Relaxed structures from a DFT study of HI adsorbed on Al/Co-terminated CoAl(110) precovered with 3.3 I per nm²

They can include metastable forms and reference structures, such as a clean host or a free molecule. Learned potentials proposed many of the starting structures, and made any amorphous part.

A slab (Al32Co32HI4), relaxed in rev-vdW-DF2 with the first 32 atoms held:
69
Lattice="9.8332 0 0 -3.2777 9.2708 0 0 0 22.5" pbc="T T F"
Al 0 0 6
Co 2.458 0 6
Al 4.917 0 6
Co 7.375 0 6
Co -0.819 2.318 6
Al 1.639 2.318 6
Co 4.097 2.318 6
Al 6.555 2.318 6
Al -1.639 4.635 6
Co 0.819 4.635 6
Al 3.278 4.635 6
Co 5.736 4.635 6
Co -2.458 6.953 6
Al 0 6.953 6
Co 2.458 6.953 6
Al 4.917 6.953 6
Co 0.819 1.159 8.007
Al 3.278 1.159 8.007
Co 5.736 1.159 8.007
Al 8.194 1.159 8.007
Al 0 3.477 8.007
Co 2.458 3.477 8.007
Al 4.917 3.477 8.007
Co 7.375 3.477 8.007
Co -0.819 5.794 8.007
Al 1.639 5.794 8.007
Co 4.097 5.794 8.007
Al 6.555 5.794 8.007
Al -1.639 8.112 8.007
Co 0.819 8.112 8.007
Al 3.278 8.112 8.007
Co 5.736 8.112 8.007
Al 4.909 0.004 10.041
Co 7.37 0.004 10.002
Al 1.638 2.317 10.022
Co 4.087 2.321 10.01
Al 6.555 2.32 10.013
Co 9.004 2.318 9.987
Al -1.633 4.63 10.041
Co 0.826 4.627 10.01
Al 3.278 4.636 10.029
Co 5.74 4.64 9.995
Co -2.453 6.95 10.002
Al 0.002 6.953 10.013
Co 2.461 6.958 9.995
Al 4.921 6.959 10.011
Co -0.816 9.262 9.987
Al 6.553 9.268 10.022
Co 0.834 1.179 11.937
Co 5.77 1.216 11.995
Co 7.344 3.416 12.002
Al 4.87 3.531 12.019
Al 6.632 5.746 12.044
Co -0.777 5.845 11.995
Al 1.706 5.768 12.018
Co 4.136 5.848 11.975
Co 0.773 8.062 12.002
Co 5.701 8.062 12.003
Al 3.207 8.168 12.044
Al 3.299 1.114 12.052
Al 8.262 1.11 12.064
Al -0.049 3.482 12.052
Co 2.442 3.453 12.064
Al -1.707 8.159 12.064
I 6.457 2.372 14.246
I 0.086 6.876 14.246
I 4.881 6.902 14.243
I 2.236 3.169 14.58
H 3.112 4.432 15.272

A slab (Al32Co32HI4), relaxed in rev-vdW-DF2 with the first 32 atoms held:
69
Lattice="9.8332 0 0 -3.2777 9.2708 0 0 0 22.5" pbc="T T F"
Al 0 0 6
Co 2.458 0 6
Al 4.917 0 6
Co 7.375 0 6
Co -0.819 2.318 6
Al 1.639 2.318 6
Co 4.097 2.318 6
Al 6.555 2.318 6
Al -1.639 4.635 6
Co 0.819 4.635 6
Al 3.278 4.635 6
Co 5.736 4.635 6
Co -2.458 6.953 6
Al 0 6.953 6
Co 2.458 6.953 6
Al 4.917 6.953 6
Co 0.819 1.159 8.007
Al 3.278 1.159 8.007
Co 5.736 1.159 8.007
Al 8.194 1.159 8.007
Al 0 3.477 8.007
Co 2.458 3.477 8.007
Al 4.917 3.477 8.007
Co 7.375 3.477 8.007
Co -0.819 5.794 8.007
Al 1.639 5.794 8.007
Co 4.097 5.794 8.007
Al 6.555 5.794 8.007
Al -1.639 8.112 8.007
Co 0.819 8.112 8.007
Al 3.278 8.112 8.007
Co 5.736 8.112 8.007
Co 2.453 0.004 10.001
Al 9.826 0.003 10.044
Al 1.636 2.319 10.014
Co 4.089 2.318 9.989
Al 6.553 2.316 10.016
Co 9 2.322 10.014
Al -1.636 4.635 10.03
Co 0.822 4.637 10
Al 3.28 4.632 10.039
Co 5.74 4.629 10.001
Co 2.466 6.949 10.002
Co -2.454 6.96 9.992
Al 0.006 6.959 10.009
Al 4.919 6.954 10.012
Al 1.635 9.266 10.019
Co 4.102 9.264 9.992
Co 5.745 1.174 11.935
Co 0.856 1.214 12
Co 2.428 3.414 12.005
Al -0.057 3.532 12.031
Al 4.858 3.494 12.026
Al 1.716 5.744 12.046
Al 6.635 5.764 11.983
Co -0.774 5.853 11.976
Co 4.142 5.851 12.004
Co 0.786 8.065 12.005
Co 5.686 8.056 12.014
Al -1.708 8.168 12.043
Al 3.208 8.154 12.046
Al 3.337 1.106 12.056
Al 8.228 1.114 12.053
Co 7.34 3.431 12.055
I -0.019 6.933 14.231
I 1.546 2.375 14.252
I 5.038 6.793 14.271
I 6.992 3.245 14.577
H 6.276 4.783 14.889

A slab (Al32Co32HI4), relaxed in rev-vdW-DF2 with the first 32 atoms held:
69
Lattice="9.8332 0 0 -3.2777 9.2708 0 0 0 22.5" pbc="T T F"
Al 0 0 6
Co 2.458 0 6
Al 4.917 0 6
Co 7.375 0 6
Co -0.819 2.318 6
Al 1.639 2.318 6
Co 4.097 2.318 6
Al 6.555 2.318 6
Al -1.639 4.635 6
Co 0.819 4.635 6
Al 3.278 4.635 6
Co 5.736 4.635 6
Co -2.458 6.953 6
Al 0 6.953 6
Co 2.458 6.953 6
Al 4.917 6.953 6
Co 0.819 1.159 8.007
Al 3.278 1.159 8.007
Co 5.736 1.159 8.007
Al 8.194 1.159 8.007
Al 0 3.477 8.007
Co 2.458 3.477 8.007
Al 4.917 3.477 8.007
Co 7.375 3.477 8.007
Co -0.819 5.794 8.007
Al 1.639 5.794 8.007
Co 4.097 5.794 8.007
Al 6.555 5.794 8.007
Al -1.639 8.112 8.007
Co 0.819 8.112 8.007
Al 3.278 8.112 8.007
Co 5.736 8.112 8.007
Co 7.368 0.008 10.009
Al 9.827 0.005 10.039
Co -0.812 2.317 9.988
Al 1.638 2.317 10.012
Co 4.107 2.314 10.009
Al 6.555 2.318 10.016
Al -1.635 4.64 10.016
Co 0.823 4.633 10.002
Al 3.284 4.632 10.039
Co 5.733 4.642 9.988
Co 2.456 6.948 9.997
Al -0.002 6.95 10.015
Al 4.916 6.952 10.012
Co 7.371 6.956 10.002
Co -0.823 9.267 9.997
Al 1.638 9.27 10.034
Co 7.364 3.461 11.927
Al 3.319 1.108 12.011
Al 8.243 1.147 12.047
Co 0.85 1.218 12.002
Co 2.426 3.418 11.995
Al 4.889 3.519 12.047
Al 1.711 5.737 12.044
Co -0.785 5.843 12.007
Co 4.142 5.843 12.002
Co 0.783 8.061 11.997
Al 3.216 8.134 12.011
Co 5.691 8.062 11.995
Al -1.717 8.162 12.044
Co 5.762 1.195 12.073
Al -0.063 3.526 12.056
Al 6.623 5.752 12.056
I 1.694 2.296 14.248
I 0.002 6.957 14.242
I 4.878 6.997 14.248
I 5.786 1.23 14.604
H 6.717 2.537 15.064
